Simulation summary

Q: What does HSE give for Al on Zr's site in monoclinic ZrO2 (space group P21/c) (charge +1, spin 1, about C1 symmetry, nucleus: O with 1 Al at 1.98 Å and 3 Zr at 2.20 to 2.64 Å, 3.05 Å from the atom with the most spin) (remark: a lower, rearranged state exists)?
A: The isotropic ¹⁷O hyperfine constant A_iso is -7.56 MHz, the axial component of the ¹⁷O hyperfine tensor, (A∥ − A_iso)/2 is -7.00 MHz, the ¹⁷O quadrupolar coupling constant CQ is -1.82 MHz, the quadrupolar asymmetry parameter ηQ is 0.88, the spin density integrated over the atom's Voronoi cell is 0.084 electrons and the l = 0 projected spin population in the atom's PAW sphere is 0.003 electrons.

Q: What does DD-PBE0 on HSE06 geometries give for the N(O)–As(Si) pair in α-quartz SiO2 (space group P3221) (charge -1, spin 1/2, about C1 symmetry, nucleus: O with 1 Si at 1.60 Å and 1 As at 1.86 Å, 1.86 Å from the atom with the most spin) (remark: this charge is never the stable one)?
A: The isotropic ¹⁷O hyperfine constant A_iso is -119 MHz, the axial component of the ¹⁷O hyperfine tensor, (A∥ − A_iso)/2 is -34.8 MHz, the ¹⁷O quadrupolar coupling constant CQ is -5.48 MHz and the spin density integrated over the atom's Voronoi cell is 0.201 electrons.

Q: What does DD-PBE0 on HSE06 geometries give for the F(i)–C(O) pair in monoclinic HfO2 (charge 0, spin 1/2, on the O site with 3 Hf at a mean 2.08 Å, about C1 symmetry, nucleus: O with 4 Hf at 2.11 to 2.26 Å, 2.95 Å from the atom with the most spin) (remark: a lower, rearranged state exists)?
A: The isotropic ¹⁷O hyperfine constant A_iso is -11.3 MHz, the axial component of the ¹⁷O hyperfine tensor, (A∥ − A_iso)/2 is -2.65 MHz, the ¹⁷O quadrupolar coupling constant CQ is -0.91 MHz and the spin density integrated over the atom's Voronoi cell is 0.023 electrons.

Q: What does HSE give for Pt(Ga) in InGaZnO4 (space group P2/m) (Ga and Zn ordered in rows, charge 0, spin 1/2, about Cs symmetry, nucleus: O with 2 Zn at 1.97 Å, 1 Ga at 2.02 Å and 1 Pt at 2.18 Å, 2.18 Å from the atom with the most spin)?
A: The isotropic ¹⁷O hyperfine constant A_iso is -104 MHz, the axial component of the ¹⁷O hyperfine tensor, (A∥ − A_iso)/2 is -38.4 MHz, the ¹⁷O quadrupolar coupling constant CQ is -4.40 MHz, the quadrupolar asymmetry parameter ηQ is 0.11, the spin density integrated over the atom's Voronoi cell is 0.231 electrons and the l = 0 projected spin population in the atom's PAW sphere is 0.014 electrons.

Q: What does HSE give for Va(Al) in theta-Al2O3 (space group C2/m) (charge 0, spin 3/2, on the Al site with 4 O at a mean 1.77 Å, about C2 symmetry, nucleus: O with 2 Al at 1.90 Å, with the most spin, mean of 2 alike) (remark: the ground state is unsure)?
A: The isotropic ¹⁷O hyperfine constant A_iso is -15.6 MHz, the axial component of the ¹⁷O hyperfine tensor, (A∥ − A_iso)/2 is -44.5 MHz, the ¹⁷O quadrupolar coupling constant CQ is -15.6 MHz, the quadrupolar asymmetry parameter ηQ is 0.23, the spin density integrated over the atom's Voronoi cell is 0.907 electrons and the l = 0 projected spin population in the atom's PAW sphere is 0.013 electrons.

Task: estimate the HSE result for Ga on Hf's site in HfZrO4 (space group Pc) (polar orthorhombic phase, Hf and Zr in alternate (001) planes, charge 0, spin 1/2, about C1 symmetry, nucleus: O with 1 Hf at 2.03 Å, 1 Ga at 2.05 Å and 1 Zr at 2.15 Å, 2.55 Å from the atom with the most spin) (remark: a lower, rearranged state exists).
Answer: isotropic ¹⁷O hyperfine constant A_iso -12.9 MHz, axial component of the ¹⁷O hyperfine tensor, (A∥ − A_iso)/2 -12.7 MHz, ¹⁷O quadrupolar coupling constant CQ -2.08 MHz, quadrupolar asymmetry parameter ηQ 0.46, spin density integrated over the atom's Voronoi cell 0.072 electrons and l = 0 projected spin population in the atom's PAW sphere 0.002 electrons

Q: What does r2SCAN on HSE06 geometries give for O on N's site in Si2N2O (space group Cmc21) (charge 0, spin 1/2, about C1 symmetry, nucleus: O with 2 Si at 1.62 Å, 3.48 Å from the atom with the most spin) (remark: this charge is never the stable one; in a test radical the isotropic part was over 25% off the all-electron value)?
A: The isotropic ¹⁷O hyperfine constant A_iso is -9.40 MHz and the axial component of the ¹⁷O hyperfine tensor, (A∥ − A_iso)/2 is -1.69 MHz.

Task: estimate the r2SCAN on HSE06 geometries result for N(i) in c-In2O3 (charge 0, spin 1/2, about C1 symmetry, nucleus: O with 4 In at 2.13 to 2.24 Å, 2.88 Å from the atom with the most spin) (remark: in a test radical the isotropic part was over 25% off the all-electron value).
Answer: isotropic ¹⁷O hyperfine constant A_iso -5.82 MHz and axial component of the ¹⁷O hyperfine tensor, (A∥ − A_iso)/2 -3.43 MHz

Task: estimate the r2SCAN on HSE06 geometries result for Fe(Ti) in anatase (TiO2) (charge -1, spin 5/2, about D2d symmetry, nucleus: O with 2 Ti at 1.88 to 1.95 Å and 1 Fe at 1.98 Å, 1.98 Å from the atom with the most spin, mean of 4 alike) (remark: in a test radical the isotropic part was over 25% off the all-electron value).
Answer: isotropic ¹⁷O hyperfine constant A_iso -15.2 MHz and axial component of the ¹⁷O hyperfine tensor, (A∥ − A_iso)/2 -2.02 MHz

Task: estimate the PBEsol on HSE06 geometries result for C(O) in MgO (charge -1, spin 1/2, about D3d symmetry, nucleus: O with 6 Mg at 2.04 to 2.14 Å, 3.07 Å from the atom with the most spin, mean of 6 alike).
Answer: isotropic ¹⁷O hyperfine constant A_iso 3.13 MHz, axial component of the ¹⁷O hyperfine tensor, (A∥ − A_iso)/2 0.08 MHz, ¹⁷O quadrupolar coupling constant CQ 0.85 MHz and spin density integrated over the atom's Voronoi cell -0.002 electrons

Task: estimate the r2SCAN on HSE06 geometries result for Cu on Zn's site in wurtzite ZnO (space group P63mc) (charge 0, spin 1/2, about Cs symmetry, nucleus: O with 3 Zn at 1.96 to 1.98 Å and 1 Cu at 1.99 Å, 1.99 Å from the atom with the most spin, mean of 2 alike) (remark: its structure isn't quite that of the measured centre; in a test radical the isotropic part was over 25% off the all-electron value).
Answer: isotropic ¹⁷O hyperfine constant A_iso -10.0 MHz and axial component of the ¹⁷O hyperfine tensor, (A∥ − A_iso)/2 -7.45 MHz

Q: What does PBEsol on HSE06 geometries give for O(i) in beta-Ga2O3 (charge +1, spin 1/2, about C1 symmetry, nucleus: O with 1 O at 1.31 Å and 1 Ga at 2.00 Å, part of the defect and with the most spin)?
A: The isotropic ¹⁷O hyperfine constant A_iso is -24.0 MHz, the axial component of the ¹⁷O hyperfine tensor, (A∥ − A_iso)/2 is -78.1 MHz, the ¹⁷O quadrupolar coupling constant CQ is 13.1 MHz and the spin density integrated over the atom's Voronoi cell is 0.445 electrons.